Calculated properties

When the reaction O-HfCl2(OH)* + H2O → O-HfCl(OH)2* + HCl (co-reactant's ligand exchange; following O-H* + HfCl4 → O-HfCl3* + HCl and then O-HfCl3* + H2O → O-HfCl2(OH)* + HCl; the grafted Hf is bonded to one O and one OH of the surface) on α-cristobalite SiO<sub>2</sub>(101) with 4.9 single Si-OH groups per nm² (A = 1.63 nm² per surface cell) is calculated with RPBE//r2SCAN+rVV10 (remark: not checked against measurements), the adsorption energy before reaction (negative if bound) is -0.40 eV, the reaction energy (from the separated reactants to the separated products) is 0.30 eV, the reaction energy (from the separated reactants to the adsorbed products, before desorption) is 0.17 eV and the desorption energy of the gaseous product is 0.13 eV. When the etch step (*Si)2(*SiCl)SiCl + H2O(g) → (*Si)2(*SiCl)Si(OH) + HCl(g) (H2O replacing Cl) on (2×1)-reconstructed Si(100) surface with each dimer atom capped by a single Cl (simulation cell of 1.18 nm²) is calculated with r2SCAN+rVV10 (remark: not checked against measurements), the adsorption energy before reaction (negative if bound) is -0.39 eV, the reaction energy (from the separated reactants to the separated products) is 0.14 eV, the reaction energy (from the separated reactants to the adsorbed products, before desorption) is 0.11 eV and the desorption energy of the gaseous product is 0.02 eV. When the etch step (*Ge)2(*SiH)GeH + HF(g) → (*Ge)2(*SiH)GeF + H2(g) (HF replacing H) on Si0.5Ge0.5(100)-(2×1), with one H on each dimer atom (1.22 nm² cell) is calculated with ωB97M-V//r2SCAN+rVV10 with a CCSD(T) cluster correction (remark: not checked against measurements; one random arrangement of the alloy), the adsorption energy before reaction (negative if bound) is -0.19 eV, the reaction energy (from the separated reactants to the separated products) is -0.21 eV, the reaction energy (from the separated reactants to the adsorbed products, before desorption) is -0.28 eV and the desorption energy of the gaseous product is 0.07 eV.